DFT results

DFT (r2SCAN) predicts that the (210) surface of half-Heusler YPdSb in F-43m has a surface formation energy of 1.26 J m-2.
DFT-PBEsol gives Ho5Tl4(0001) in P6_3/mcm a surface formation energy of 1.13 J m-2.
DFT (r2SCAN) gives the (100) surface of LaAuO3 in Pbcm a surface formation energy of 0.82 J m-2.
DFT (r2SCAN) predicts that the (131) surface of La2Pd4Ga3 in Cmce has a surface formation energy of 1.05 J m-2.
DFT (r2SCAN) gives Lu2NiAg(001) in P4/mmm (non-spin-polarized) a surface formation energy of 1.18 J m-2.
DFT (r2SCAN) gives Bi3SbS6(10-1) in P2_1/m a surface formation energy of 0.21 J m-2.
DFT (r2SCAN) gives NbNi2B2(110) in I4/mmm a surface formation energy of 2.95 J m-2.
r2SCAN+U predicts that BaV3O8(010) in P2_1/m has a surface formation energy of 0.64 J m-2.